{"compound": "calcium niobium fluoride (CaNbF6)", "space_group": "R-3m", "method": "r²SCAN", "formation energy from the elements [eV atom⁻¹]": -3.6}
{"compound": "magnesium vanadium oxide (MgV4O8)", "space_group": "Imm2", "method": "r2SCAN+U", "formation energy from the elements [eV atom⁻¹]": -2.5}
{"compound": "lead tin telluride (Pb7SnTe8)", "space_group": "Fm-3m", "method": "r2SCAN+rVV10", "formation energy from the elements [eV atom⁻¹]": -0.5}
{"compound": "Ca2P2S6", "space_group": "P21/c", "method": "r2SCAN+rVV10", "formation energy from the elements [eV atom⁻¹]": -1.3}
{"compound": "intermetallic Fe4CoAl", "space_group": "P4/mmm", "method": "r²SCAN", "formation energy from the elements [eV atom⁻¹]": -0.1}
{"compound": "calcite-type scandium borate", "method": "r²SCAN", "formation energy from the elements [eV atom⁻¹]": -3.3}
{"compound": "tantalum niobium oxide (TaNbO4)", "space_group": "C2/m", "method": "r²SCAN", "formation energy from the elements [eV atom⁻¹]": -2.9}
{"compound": "Sc5CS4", "space_group": "C2/m", "method": "r²SCAN", "formation energy from the elements [eV atom⁻¹]": -1.9}
{"compound": "bismuth aluminum sulfide (BiAlS2)", "space_group": "P2/c", "method": "r²SCAN", "formation energy from the elements [eV atom⁻¹]": -0.9}
{"compound": "indium aluminum phosphide (In2AlP3)", "space_group": "I-4m2", "method": "r²SCAN", "formation energy from the elements [eV atom⁻¹]": -0.5}
{"compound": "rock-salt lutetium monotelluride", "space_group": "Fm-3m", "method": "r²SCAN", "formation energy from the elements [eV atom⁻¹]": -1.2}
{"compound": "hafnium telluride (Hf2Te3)", "space_group": "R-3", "method": "vdW-DF-cx", "formation energy from the elements [eV atom⁻¹]": -0.8}